DFT results

1. Ga2PAs (P3m1), +3% shear strain between [11-20] and [1-100]: PBEsol nearest-neighbor distance averaged over all atoms 2.378 Å, distance from gallium to the closest atom in its first coordination shell 2.365 Å, first-shell Ga bond distance (max.) 2.454 Å
2. Mg5CdO6 (C2/m), on the lattice of Mg5ZnO6: PBE nearest-neighbor distance averaged over all atoms 2.064 Å, average Cd-site bond length (6 nearest neighbors) 2.244 Å
3. Ba1 O6 Pb1 Ti2 (P4/mmm), on the lattice of BaPbHf2O6: PBEsol nearest-neighbor distance averaged over all atoms 2.233 Å, average Ti-site bond length (6 nearest neighbors) 2.073 Å
4. Se2 W1, two-dimensional (2D) nanosheet: PBEsol nearest-neighbor distance averaged over all atoms 2.525 Å, vertical distance between the top and bottom atoms 3.351 Å, a-axis length 3.272 Å, average W-site bond length (6 nearest neighbors) 2.525 Å
5. Mg3 Mn1 O4 (Pm-3m), +2% biaxial strain in the (001) plane, other dimensions held: PBEsol nearest-neighbor distance averaged over all atoms 2.131 Å, distance from magnesium to the closest atom in its first coordination shell 2.131 Å, first-shell Mg bond distance (max.) 2.174 Å
6. O6 Sn1 Sr2 Ti1 (I4/m), -4.5% biaxial strain in the (100) plane, other dimensions held: PBEsol nearest-neighbor distance averaged over all atoms 2.019 Å, distance from tin to the closest atom in its first coordination shell 1.965 Å, first-shell Sn bond distance (max.) 2.013 Å
7. Al6 Cu3 Ir1 Ru4 (Amm2), +1.5% biaxial strain in the (001) plane, other dimensions held: r2SCAN nearest-neighbor distance averaged over all atoms 2.545 Å, distance from aluminum to the closest atom in its first coordination shell 2.453 Å, first-shell Al bond distance (max.) 3.228 Å
8. Cu1 In3 Sn2 (Immm), on the lattice of Ag3CuSn2: r2SCAN nearest-neighbor distance averaged over all atoms 2.760 Å, average distance from the In site to its first coordination shell 2.901 Å
9. Cd1 Mn1 Te2 (Cmmm), +2% biaxial strain in the (100) plane, other dimensions held: PBE nearest-neighbor distance averaged over all atoms 3.001 Å, distance from manganese to the closest atom in its first coordination shell 3.000 Å, first-shell Mn bond distance (max.) 3.053 Å
10. dyscrasite (Ag3Sb) (Pmm2), +2% biaxial strain in the (100) plane, other dimensions held: r2SCAN nearest-neighbor distance averaged over all atoms 2.956 Å, distance from silver to the closest atom in its first coordination shell 2.935 Å, first-shell Ag bond distance (max.) 3.283 Å
11. Ag1 Au2 Cu1 (Fm-3m), on the lattice of Pt2AgCu: PBEsol nearest-neighbor distance averaged over all atoms 2.665 Å, average Au-site bond length (8 nearest neighbors) 2.665 Å
12. Al4 C5 Hf1 Nb1 (R3m), on the lattice of Al4HfZrC5: PBEsol nearest-neighbor distance averaged over all atoms 2.075 Å, average Nb-site bond length (6 nearest neighbors) 2.314 Å
13. Pt2 S8 Sn1 Ti1 (C2/m), +3.6% biaxial strain in the (001) plane, other dimensions held: PBE nearest-neighbor distance averaged over all atoms 2.448 Å, distance from platinum to the closest atom in its first coordination shell 2.420 Å, first-shell Pt bond distance (max.) 2.445 Å
14. YAuOSe (R3m), on the lattice of YAgOSe: PBEsol nearest-neighbor distance averaged over all atoms 2.388 Å, average Au-site bond length (6 nearest neighbors) 2.779 Å
15. Al3 Ga1 O6 (Cm), +1.6% uniaxial strain along [001], other dimensions held: PBEsol nearest-neighbor distance averaged over all atoms 1.811 Å, distance from aluminum to the closest atom in its first coordination shell 1.770 Å, first-shell Al bond distance (max.) 2.027 Å
16. InPS4 (I-4), +3% uniaxial strain along [100], other dimensions held: PBE nearest-neighbor distance averaged over all atoms 2.139 Å, distance from indium to the closest atom in its first coordination shell 2.527 Å, first-shell In bond distance (max.) 2.533 Å
17. HfTiSe4 (Pc), on the lattice of HfTiS4: PBE nearest-neighbor distance averaged over all atoms 2.485 Å, average distance from the Se site to its first coordination shell 2.593 Å
18. ScAlGa6O12 (P1), +1.5% biaxial strain in the (001) plane, other dimensions held: PBE nearest-neighbor distance averaged over all atoms 1.894 Å, distance from gallium to the closest atom in its first coordination shell 1.868 Å, first-shell Ga bond distance (max.) 2.339 Å
19. SnCdS2 (P4mm), on the lattice of SnMgS2: rev-vdW-DF2 nearest-neighbor distance averaged over all atoms 2.620 Å, average Cd-site bond length (4 nearest neighbors) 2.565 Å
20. Fe2Co3PtNi2 (Pmmm), -3% biaxial strain in the (001) plane, other dimensions held: PBEsol nearest-neighbor distance averaged over all atoms 2.423 Å, distance from nickel to the closest atom in its first coordination shell 2.422 Å, first-shell Ni bond distance (max.) 2.514 Å
21. In2Al5 (R-3m), +2.4% uniaxial strain along [11-20], other dimensions held: PBE nearest-neighbor distance averaged over all atoms 2.902 Å, distance from indium to the closest atom in its first coordination shell 3.097 Å, first-shell In bond distance (max.) 3.170 Å
22. C1 In2 O1 Ti4 (P-3m1), -1.5% biaxial strain in the (0001) plane, other dimensions held: PBEsol nearest-neighbor distance averaged over all atoms 2.292 Å, distance from oxygen to the closest atom in its first coordination shell 2.089 Å, first-shell O bond distance (max.) 2.089 Å
23. Bi1 Sb1 Te3 (R3m), +4.5% shear strain between [11-20] and [1-100]: PBE+D3(BJ) nearest-neighbor distance averaged over all atoms 3.041 Å, distance from antimony to the closest atom in its first coordination shell 2.985 Å, first-shell Sb bond distance (max.) 3.179 Å
24. Co1 Fe2 Ni3 Pd2 (C2/m), +1.6% biaxial strain in the (010) plane, other dimensions held: PBEsol nearest-neighbor distance averaged over all atoms 2.570 Å, distance from palladium to the closest atom in its first coordination shell 2.570 Å, first-shell Pd bond distance (max.) 2.594 Å
25. Ge1 Hf1 O8 Si1 Zr1 (I-4m2), +3% uniaxial strain along [110], other dimensions held: PBE nearest-neighbor distance averaged over all atoms 1.790 Å, distance from oxygen to the closest atom in its first coordination shell 1.658 Å, first-shell O bond distance (max.) 1.766 Å
26. Al1 B2 (P6/mmm), on the lattice of MgB2: PBEsol nearest-neighbor distance averaged over all atoms 2.008 Å, average Al-site bond length (12 nearest neighbors) 2.488 Å
27. Mn2AlB2 MAB phase, +2.4% uniaxial strain along [100], other dimensions held: PBE nearest-neighbor distance averaged over all atoms 2.026 Å, distance from boron to the closest atom in its first coordination shell 1.763 Å, first-shell B bond distance (max.) 1.763 Å
28. HfWO4 (P21), +4.5% shear strain between [100] and [010]: PBEsol nearest-neighbor distance averaged over all atoms 2.039 Å, distance from tungsten to the closest atom in its first coordination shell 1.981 Å, first-shell W bond distance (max.) 2.189 Å
29. Mo1 Se3 Te1 W1 (P3m1), -3.6% biaxial strain in the (0001) plane, other dimensions held: r2SCAN+D3(BJ) nearest-neighbor distance averaged over all atoms 2.540 Å, distance from molybdenum to the closest atom in its first coordination shell 2.503 Å, first-shell Mo bond distance (max.) 2.683 Å
30. Mo1 O6 W1 (P4/mmm), +1.5% biaxial strain in the (001) plane, other dimensions held: PBE nearest-neighbor distance averaged over all atoms 1.926 Å, distance from oxygen to the closest atom in its first coordination shell 1.913 Å, first-shell O bond distance (max.) 1.945 Å
31. Ga3 N7 Sc3 Y1 (I4mm), on the lattice of YSc3In3N7: PBE (remark: doubtful: a control may not isolate what it is meant to, or may not be quite as described) nearest-neighbor distance averaged over all atoms 2.124 Å, average Ga-site bond length (6 nearest neighbors) 2.244 Å
32. CoNi3Si4 (R3), on the lattice of PtNi3Si4: PBE nearest-neighbor distance averaged over all atoms 2.401 Å, average Co-site bond length (13 nearest neighbors) 2.652 Å